HSE06 predicts that RbTe4 in P21/c has a theoretical band gap of 0.48 eV.